a single Ag adatom on bare AlN(10-10) was studied in transition-state theory on rev-vdW-DF2 with r2SCAN+rVV10's prefactor (remark: the same calculation in r2SCAN+rVV10 missed its lab check on barriers), where its rate per path of hopping in the easiest direction (25 °C) equals 2e+08 s⁻¹, its rate per path of hopping in the easiest direction (100 °C) equals 1.3e+09 s⁻¹, its rate per path of hopping in the easiest direction (250 °C) equals 1.1e+10 s⁻¹ and its rate per path of hopping in the easiest direction (400 °C) equals 3.4e+10 s⁻¹. an unsupported 8-cation-layer ZrO₂ (112) slab cleaved from the tetragonal P42/nmc phase (indexed with a = 3.6 Å, b = 3.6 Å, c = 5.2 Å, 3 × (O → NH) per 37 Å² on each surface) was studied in one-shot HSE06 on r2SCAN+rVV10 orbitals and geometries (remark: not checked against measurements; sensitive to the arrangement of H; the k-mesh can miss a band edge), where its electron affinity (from the bulk band edge, mean of both faces) equals 0.50 eV. the gas-phase dissociative electron attachment e⁻ + AlMe2(SiCl3) → AlMe2⁻ + SiCl3 was studied in PBE0-D3(BJ)//ωB97X-D3(BJ) (remark: not checked against measurements), where its thermochemical threshold energy at 0 K equals 2.30 eV. Within DD-r2SCAN, Hg_Ga in GaN (charge-state-specific ground-state geometry) (remark: not checked against measurements) is found to have a lowest principal value of the elastic dipole (positive if it expands the crystal) (charge +1, Fermi level at the valence band top) of 10.0 eV, a middle principal value of the elastic dipole (positive if it expands the crystal) (charge +1, Fermi level at the valence band top) of 12.1 eV and a highest principal value of the elastic dipole (positive if it expands the crystal) (charge +1, Fermi level at the valence band top) of 19.7 eV. An O vacancy (charge +1; the missing O was bonded to 1 In and 2 Zn; nearest metals In at 1.7 Å, Zn at 2.1 Å, Zn at 2.7 Å, In at 3.6 Å and In at 3.6 Å) in amorphous In-Zn-O with In:Zn = 5:1 was studied in LAK on r2SCAN geometries (remark: not checked against measurements; a learned potential made the glass; this form is never the stable one in HSE06), where its standard deviation of the whole ESR pattern from In, Ga and H hyperfine splittings equals 357.0 mT, its standard deviation of the whole ESR pattern from In, Ga and H hyperfine splittings (without the nucleus that adds most) equals 12.3 mT and its participation ratio of the spin (as a share of a cell of about 170 atoms) equals 0.038. An isolated 0.68 nm thick (110) slab of MoSi₂ (I4/mmm, no. 139) (3 atomic layers thick, top surface covered by an ordered hydrogen overlayer at 5.6 atoms nm⁻²) was studied in RPBE on rescaled r2SCAN geometries, where its density of states at the Fermi level (per atom of the conductor) equals 0.408 states/(eV atom). the gas-phase dissociative electron attachment e⁻ + SnEtCl → SnEt⁻ + Cl was studied in B2GP-PLYP-D3(BJ)//ωB97X-D3(BJ) (remark: not checked against measurements), where its thermochemical threshold energy at 0 K equals 3.09 eV. The initial uptake of HfCl4 after the inhibitor (dimethylamino)trimethylsilane (100 Pa; a full layer wherever it stays) on 2×1 reconstruction of Si(100) saturated with one Cl per dimer atom, compared against amorphous SiO₂ carrying 4.1 OH per nm² (10 Pa precursor partial pressure) was studied in transition-state theory on r2SCAN+rVV10 (no better than guessing on published processes) (remark: this method missed its lab check on sticking probabilities; first steps on ideal surfaces, not a film's selectivity; one patch of a glass that a learned potential made; the limits are for a further step that takes 1 s or no time; the slab has a lower form; this approach missed its lab check on selectivity; uptake on Cl-terminated Si is rough; uptake on SiO2 may be too high), where its lower limit of log10 of the uptake rate on Cl-terminated Si over that on SiO2 (150 °C) equals -26.2, its lower limit of log10 of the uptake rate on Cl-terminated Si over that on SiO2 (250 °C) equals -23.3, its upper limit of log10 of the uptake rate on Cl-terminated Si over that on SiO2 (150 °C) equals -16.2 and its upper limit of log10 of the uptake rate on Cl-terminated Si over that on SiO2 (250 °C) equals -13.1. Within RPBE//PBE0-D3(BJ), the gas-phase reaction NbOCl3 → NbCl3 + O (remark: not checked against measurements) is found to have a reaction enthalpy at 298 K of 746.6 kJ/mol. Within detailed balance with unit sticking on optB88-vdW//rev-vdW-DF2, AlH₂Cl(ads) on Ru(0001) (remark: the same calculation in rev-vdW-DF2 missed its lab check on binding energies) is found to have a log10 of the desorption rate constant in s⁻¹ (200 °C) of -19.3, a log10 of the desorption rate constant in s⁻¹ (300 °C) of -13.1 and a log10 of the desorption rate constant in s⁻¹ (400 °C) of -8.8. Within harmonic transition-state theory on optB88-vdW//rev-vdW-DF2, the reaction Ti(CH3CH(CH3)OH)(CH3CH(CH3)O)3(NH)* → Ti(CH3CH(CH3)O)3(NH)* + CH3CH(CH3)OH* on N/Ti-terminated TiN(100) (remark: the same calculation in rev-vdW-DF2 missed its lab check on barriers) is found to have a log10 of the forward rate constant in s⁻¹ (200 °C) of 8.7, a log10 of the forward rate constant in s⁻¹ (300 °C) of 9.4, a log10 of the forward rate constant in s⁻¹ (400 °C) of 10.0 and a log10 of the backward rate constant in s⁻¹ (300 °C, per site at unit coverages) of 7.9. Within ωB97X-D3(BJ), the reactant complex of the gas-phase abstraction Ir(EtCp)(chd) + H → Ir(cyclo[C(CH2CH2)CHCHCHCH])(chd) + H2 (doublet; chd: 1,3-cyclohexadiene) is found to have a C-H distance (bond that the reaction breaks) of 1.10 Å, a C-H Mayer bond order (bond that the reaction breaks) of 0.97, a H-H distance (bond that the reaction forms) of 6.64 Å and a H-H Mayer bond order (bond that the reaction forms) of 0.00. An isolated 1.09 nm thick (110) slab of Ir (Fm-3m, no. 225) (8 atomic layers thick, top surface covered by an ordered chlorine overlayer at 9.5 atoms nm⁻²) was studied in DFT-r2SCAN (remark: this method missed its lab check on elements' work functions; magnetic here, unlike the bulk, perhaps spuriously), where its work function (mean of the top and bottom faces) equals 5.39 eV. Within r2SCAN+rVV10, the 8-cation-layer free-standing (100) slab of NaCl-type MgO (Fm-3m) (2×2 surface unit cell, area 35 Å², NH₃ adsorbed on both sides, 2 on each) (remark: the same calculation in HSE06 missed its lab check; sensitive to the arrangement of H; the k-mesh can miss a band edge) is found to have an ionisation energy (from the bulk band edge, mean of both faces) of 3.55 eV. An N atom (bonded to 2 Si at 1.61 to 1.64 Å with an angle of 116°; 4.1 Å into the amorphous Si3N4 from the interface) in a stack of amorphous Al2O3 on amorphous Si3N4 was studied in HSE06 ΔSCF (remark: atoms' shifts narrowly missed their lab check; one small model of the interface), where its core-level N 1s binding-energy shift (relative to the mean line inside the amorphous Si3N4) equals -2.07 eV. Within HSE06-D3//r2SCAN+rVV10, HF on an amorphous Al₂O₃ film surface with [OH] = 7.2 nm⁻² (0.90 intact molecules per nm²) (remark: not checked against measurements; one small patch, and a learned potential made the glass; the surface is metastable, as it has a lower form; at best metastable, as a reacted form is lower in r2SCAN+rVV10) is found to have an adsorption energy (negative if bound) of -0.86 eV. single Co atom on a pristine graphene monolayer without a substrate was studied in r2SCAN+rVV10 (remark: this method missed its lab check), where its binding energy (at its deepest site, against the free atom, positive if bound) equals 0.82 eV, its energy relative to the free atom (at the transition state for passing through) equals 7.04 eV, its energy relative to bulk Co (at its deepest site) equals 4.07 eV and its energy relative to bulk Co (at the transition state for passing through) equals 11.94 eV. the gas-phase dissociative ionization e⁻ + Si(NHSiMe3) → Si + NHSiMe3⁺ (rearranged) + 2 e⁻ was studied in B2GP-PLYP-D3(BJ)//ωB97X-D3(BJ) (remark: not checked against measurements), where its thermochemical threshold energy at 0 K equals 10.20 eV. An O atom (bonded to 1 In and 2 Zn; 3.65 Å from the defect) at an O vacancy holding one H (charge -1; as H on metal; the missing O was bonded to 3 In and 1 Zn; nearest metals Zn at 1.8 Å, In at 1.8 Å, In at 2.2 Å, Zn at 2.9 Å and In at 3.2 Å) in amorphous In-Zn oxide (In:Zn = 2:1) was studied in DFT-r2SCAN (remark: such values missed their lab check; a learned potential made the glass; it may ionize in a larger cell; metals trap two of the electrons, and in HSE06 such forms are almost never as stable as charge +1), where its quadrupole coupling C_Q of ¹⁷O equals 3.83 MHz and its field-gradient asymmetry η equals 0.73. Within LAK with a full core hole on r2SCAN geometries, an O atom (neighbours Ga at 2.01 Å (which has 5 O), In at 2.03 Å (4 O), In at 2.27 Å (5 O), In at 2.27 Å (5 O); 2.59 Å from the defect) at an O vacancy (charge 0; the missing O was bonded to 4 In; nearest metals In at 1.7 Å, In at 1.9 Å, In at 2.4 Å, In at 2.7 Å and In at 3.6 Å) in a-In–Ga–Zn–O with cation ratio In:Ga:Zn = 2:1:1 (broadening width 1 eV, energies corrected to reproduce the experimental peak in ZnO) (remark: such values missed their lab check; a learned potential made the glass) is found to have an onset of the O K-edge absorption (where the cross-section reaches 0.25 Mb) of 531.30 eV, a centroid of the O K-edge absorption (over 528 to 548 eV) of 538.32 eV, a peak energy of the O K-edge absorption (1st of 3 peaks) of 532.3 eV, a peak energy of the O K-edge absorption (2nd of 3 peaks) of 534.8 eV and a peak energy of the O K-edge absorption (3rd of 3 peaks) of 537.5 eV. A C atom (bonded to 3 H and C) of intact adsorbed EtSH on bare Mo(110) (coverage 0.89 per nm²) was studied in r2SCAN ΔSCF on r2SCAN+rVV10 geometries (remark: not checked against measurements; at best metastable, as a reacted form is lower; the hole is probably overscreened in this small cell; a charge-transfer final state, so the main line may lie higher), where its core-level C 1s binding-energy shift (relative to C bonded to 3 H and C in gaseous EtSH, after adding the adsorbate-free surface's work function) equals -0.90 eV and its final-state (screening) part of the C 1s shift (relative to C bonded to 3 H and C in gaseous EtSH, after adding the adsorbate-free surface's work function) equals -1.99 eV. A (201) slab of PtSi (Pnma, no. 62) (outer planes as cut: Si/Pt/Pt/Si at depths of 0.0/0.1/1.1/1.2 Å, axes: 5.7 × 3.6 × 6.0 Å) was studied in r2SCAN+rVV10//rev-vdW-DF2 (remark: not checked against measurements), where its work function equals 5.27 eV. Experimentally, PtSi (Pnma) has a work function of 5.4 eV (300 K). Within rev-vdW-DF2//r2SCAN+rVV10, Mo(CO)₆ adsorbed on single-layer WSe₂ without a substrate (0.66 intact molecules per nm²) (remark: not checked against measurements) is found to have an adsorption energy (negative if bound) of -0.32 eV. Within RPBE//r2SCAN+rVV10, the reaction Zn* + 2 Cl* + NMe3(g) → Zn vacancy + ZnCl2(NMe3)(g) at a top Zn atom (originally bonded to 4 Cl) on (100) crystal face of the δ form of ZnCl₂ (lateral cell area of 1.82 nm²) (remark: not checked against measurements) is found to have an overall reaction energy per atom removed of 0.59 eV.